First-principles data

PW91 run on monoclinic GaAl2In2ScN6 (Cm) finished: calculated band-gap energy = 1.52 eV
PBE+D3 run on trigonal ordered ZnS0.75Se0.25 (P3m1), (11-20) surface plane, d_slab = 5.7 Å finished: calculated band-gap energy = 2.79 eV
DFT (PBEsol) run on trigonal SnSi2Ge3 (P3m1), (11-20) surface plane, d_slab = 6.1 Å, hydrogen termination finished: calculated band-gap energy = 1.39 eV
DFT (PBE) run on orthorhombic Hf4C3 (Fmmm) finished: calculated band-gap energy = 0.00 eV
DFT (PBE) run on orthorhombic Mo2NbTi (Imm2), (010) surface plane, d_slab = 8.8 Å finished: calculated band-gap energy = 0.00 eV
DFT (LDA) run on B1 indium mononitride (remark: doubtful: so small a gap may close between the k-points) finished: calculated band-gap energy = 0.03 eV [experiment: InN (wurtzite, P63mc): band gap 0.69 eV (0 K)]
DFT (PBE) run on rhombohedral ordered SnS0.5Se0.5 (R-3m), (11-20) surface plane, d_slab = 4.2 Å finished: calculated band-gap energy = 1.31 eV
HSE06@PBE run on HgSbS3, free-standing 2D crystal finished: calculated band-gap energy = 2.18 eV